Computed values

| Compound | Space group | Case | Functional | Result |
|---|---|---|---|---|
| KAlSe2 | I4/mcm, tetragonal | +1.2% biaxial strain parallel to (001) | DFT-HSE06 | average volume per atom 27.1 Å³ per atom |
| InB3P4 | P3m1, trigonal | - | rev-vdW-DF2 | average volume per atom 14.9 Å³ per atom |
| ordered Sc0.75Al0.25N | P2/m, monoclinic | - | PET-OMAD-S (machine-learned potential) | average volume per atom 10.5 Å³ per atom |
| IrCu4Al5 | P4/mmm | - | DFT-HSE06 | formation energy -0.36 eV/atom |